First-principles data

a free-standing (100) film of 6 cation layers cut from polar orthorhombic (Pca21) HfO2, polar axis c, with 2 HCl taken up on each face per 25 Å² cell
functional: LDA on r²SCAN+rVV10 geometries
remark: not checked against measurements
surface energy per unit area (mean of both faces, relative to the crystal and free HCl at 0 K): -0.3 J m⁻²
E − E_ref (ref.: bulk monoclinic P21/c with isolated HCl at 0 K): -41.8 meV per cation
relative energy of the parent bulk polymorph, referenced to bulk monoclinic P21/c: 48.6 meV per cation
average adsorption energy E_ads per HCl molecule, referenced to the clean slab (negative if favourable): -1.779 eV

AlNi [No. 221], Cr substituting for Ni at the (110) antiphase boundary, with a shift of 1/2[1-11], after sliding sideways from the ideal structure
functional: r2SCAN meta-GGA
Bader charge on Cr at the site closest to the fault plane: -0.32 e
shortest interatomic distance from Cr at the site adjacent to the fault plane (closest site): 2.539 Å
Bader charge on Cr in the bulk-like region far from the fault: -0.34 e
distance between Cr and its closest neighboring atom, far from the fault: 2.56 Å
relaxation volume far from the fault: 5.5 Å³

4H-SiC [P63mc], vacancy of Si, 4H polytype, charge -1, spin 3/2, on the hexagonal site of Si, about C3v symmetry, nucleus: Si with 4 C at 1.84 to 1.90 Å, 1.84 Å from the atom with the most spin, mean of 3 alike
functional: HSE06 hybrid DFT
spin-up minus spin-down electron count in the atom's Voronoi cell: 0.008 electrons
local s-channel spin population (PAW-sphere projection): -0.003 electrons
net p-electron spin within the atom's projector augmented-wave sphere: -0.006 electrons
atomic d spin population ρd (PAW sphere): 0.009 electrons

the gas-phase reaction Si(NHMe)(NMe2)3 → SiH(NMe2)3 + HN=CH2
functional: PBE0-D3(BJ)
remark: not checked against measurements
single-step barrier height in enthalpy at 298 K: 320.7 kJ/mol
single-step entropy of the transition state relative to the reactants at 298 K and 1 bar: -25 J/(mol K)

H–Se pair (neutral atoms, isolated), lowest electronic state found, positive if the Se end is positive
functional: scalar-relativistic r²SCAN
electric dipole moment at an internuclear distance of 0.6 Å: -0.88 D
electric dipole moment at an internuclear distance of 0.7 Å: -0.90 D
electric dipole moment at an internuclear distance of 0.8 Å: -0.87 D
electric dipole moment at an internuclear distance of 0.9 Å: -0.81 D
electric dipole moment at an internuclear distance of 1 Å: -0.75 D
electric dipole moment at an internuclear distance of 1.1 Å: -0.68 D

the aqueous cleavage of the Si-N bond of Si(OH)2F-NHSiH3 (a cluster model of silicon nitride) by OH⁻, 3 further explicit waters, etchant at 1 mol/L, associative path
functional: r²SCAN-D4/SMD//B3LYP-D4
remark: this method missed its lab check
reactant-complex free energy at 25 °C, referenced to the free reactants: -25.1 kJ/mol
ΔG(separated reactants → TS1) for Si-O formation with 2 H transfers at 25 °C: 24.7 kJ/mol
ΔG(INT1, adduct) at 25 °C relative to separated reactants: -21.4 kJ/mol
Gibbs free energy change from the isolated reactants to the second transition state (hydrogen transfer) at 25 °C: 5.2 kJ/mol
Gibbs energy ΔG of the 2nd intermediate (addition complex) relative to the infinitely separated reactants at 25 °C: 2.9 kJ/mol
G_rel of the 3rd intermediate (adduct, T = 25 °C, zero at isolated reactants): -12.3 kJ/mol

amorphous Si3N4 with 4.3 NH2 and 4.3 NH per nm², MoO2Cl2 adsorbed on a full inhibitor layer of acetic acid (bound by AcOH + NH2* → C2H3O2* + NH3; 4.3 per nm²), 1.16 nm² cell, gas at 10 Pa
functional: transition-state theory on HSE06-D3(BJ)//r²SCAN+rVV10
remark: not checked against measurements; one patch of a glass that a learned potential made; the slab has a lower form; with estimated vibrations
log10 θeq of the intact molecule at 400 °C, neglecting reactions: -4.7

hydroxylated α-Al2O3(0001), with 15.3 bridging OH per nm², O atom (in C10H14IrO4; bonded to C and Ir; O-C 1.29 Å, O-Ir 2.05 Å) of the adsorbed product of the step O-H* + Ir(acac)3 → O-Ir(acac)2* + Hacac, coverage 0.73 per nm²
functional: HSE06 ΔSCF on r²SCAN+rVV10 geometries
remark: not checked against measurements; the product may have lower forms
core-level O 1s binding-energy shift (relative to O bonded to C and Ir in gaseous Ir(acac)3): -1.17 eV